{"compound": "TaIr", "space_group": "Cmcm", "method": "DFT-LDA", "near-Fermi-level density of states (DOS, window half-width ≈ 0.2 eV) [states/eV per atom]": 0.590, "Fermi velocity averaged over the Fermi surface [10⁵ m/s]": 4.393}
{"compound": "Ca2SrTe3", "space_group": "P-3m1", "method": "MACE-MPA-0+D3(BJ) (machine-learned potential)", "bulk modulus B [GPa]": 38}